Calculated properties

According to DFT-r2SCAN, IrCuAl₂ in Cmme has a % change in a per 1% change in cell volume of 0.33, a relative change in lattice constant b (%) for a volume expansion of 1% of 0.32 and a Δc/c (%) per 1% ΔV/V of 0.35.

According to DFT-r2SCAN, Sr₂AlO₄ in I4/mmm has a % change in a per 1% change in cell volume of 0.36 and a Δc/c (%) per 1% ΔV/V of 0.28.

At the DFT-r2SCAN level, chalcopyrite CuAlS₂ shows a % change in a per 1% change in cell volume of 0.36 and a Δc/c (%) per 1% ΔV/V of 0.28.

At the r2SCAN+rVV10 level, anti-K2NiF4-type Ca₄Bi₂O shows a % change in a per 1% change in cell volume of 0.31 and a Δc/c (%) per 1% ΔV/V of 0.38.

According to DFT-r2SCAN, wolframite InTaO₄ has a % change in a per 1% change in cell volume of 0.28, a relative change in lattice constant b (%) for a volume expansion of 1% of 0.41 and a Δc/c (%) per 1% ΔV/V of 0.31.

According to DFT-r2SCAN, hexagonal FeGe in P6/mmm has a % change in a per 1% change in cell volume of 0.33 and a Δc/c (%) per 1% ΔV/V of 0.33.

According to DFT-r2SCAN, chalcopyrite CuGaSe₂ has a % change in a per 1% change in cell volume of 0.34 and a Δc/c (%) per 1% ΔV/V of 0.32.

According to r2SCAN+rVV10, beta-GaSe in P6₃/mmc has a % change in a per 1% change in cell volume of 0.16 and a Δc/c (%) per 1% ΔV/V of 0.69.

At the r2SCAN+rVV10 level, AgMnP₂S₆ in C2 shows a % change in a per 1% change in cell volume of 0.13, a relative change in lattice constant b (%) for a volume expansion of 1% of 0.16 and a Δc/c (%) per 1% ΔV/V of 0.65.

At the DFT-r2SCAN level, SrCu₂(BO₃)₂ in I-42m shows a % change in a per 1% change in cell volume of 0.09 and a Δc/c (%) per 1% ΔV/V of 0.82.

At the DFT-r2SCAN level, NaTa₃O₈ in Ibam shows a % change in a per 1% change in cell volume of 0.40, a relative change in lattice constant b (%) for a volume expansion of 1% of 0.18 and a Δc/c (%) per 1% ΔV/V of 0.41.

At the r2SCAN+rVV10 level, V₂O₅ in Cmcm shows a % change in a per 1% change in cell volume of 0.01, a relative change in lattice constant b (%) for a volume expansion of 1% of 0.90 and a Δc/c (%) per 1% ΔV/V of 0.09.

According to DFT-r2SCAN, ilmenite MgTiO₃ has a % change in a per 1% change in cell volume of 0.28 and a Δc/c (%) per 1% ΔV/V of 0.44.

At the DFT-r2SCAN level, PrCd₃P₃ in P6₃/mmc shows a % change in a per 1% change in cell volume of 0.28 and a Δc/c (%) per 1% ΔV/V of 0.44.

At the DFT-r2SCAN level, CaMgP₂O₇ in P-1 shows a % change in a per 1% change in cell volume of 0.20, a relative change in lattice constant b (%) for a volume expansion of 1% of 0.15 and a Δc/c (%) per 1% ΔV/V of 0.69.

According to DFT-r2SCAN, Pt₂B in P6₃/mmc has a % change in a per 1% change in cell volume of 0.39 and a Δc/c (%) per 1% ΔV/V of 0.22.

According to DFT-r2SCAN, Sc₃GeS₂ in Immm has a % change in a per 1% change in cell volume of 0.34, a relative change in lattice constant b (%) for a volume expansion of 1% of 0.32 and a Δc/c (%) per 1% ΔV/V of 0.34.

According to DFT-r2SCAN, orthorhombic LaScO₃ in Pnma has a % change in a per 1% change in cell volume of 0.37, a relative change in lattice constant b (%) for a volume expansion of 1% of 0.37 and a Δc/c (%) per 1% ΔV/V of 0.26.

According to r2SCAN+rVV10, ordered WSe₀.₅S₁.₅ in Pm has a % change in a per 1% change in cell volume of 0.09, a relative change in lattice constant b (%) for a volume expansion of 1% of 0.09 and a Δc/c (%) per 1% ΔV/V of 0.65.

According to r2SCAN+U, ZnNi4O5 in C2/m has a % change in a per 1% change in cell volume of 0.33, a relative change in lattice constant b (%) for a volume expansion of 1% of 0.33 and a Δc/c (%) per 1% ΔV/V of 0.34.

According to DFT-r2SCAN, GdTaO4 in P2/c has a % change in a per 1% change in cell volume of 0.23, a relative change in lattice constant b (%) for a volume expansion of 1% of 0.54 and a Δc/c (%) per 1% ΔV/V of 0.23.

At the DFT-r2SCAN level, Ba₃Ru₂O₉ in R-3c shows a % change in a per 1% change in cell volume of 0.27 and a Δc/c (%) per 1% ΔV/V of 0.47.

According to DFT-r2SCAN, Sr₉Cu₂Zn₄O₁₄ in C2/m has a % change in a per 1% change in cell volume of 0.27, a relative change in lattice constant b (%) for a volume expansion of 1% of 0.30 and a Δc/c (%) per 1% ΔV/V of 0.43.

According to DFT-r2SCAN, BaRh₂Ge₂ in I4/mmm has a % change in a per 1% change in cell volume of 0.12 and a Δc/c (%) per 1% ΔV/V of 0.77.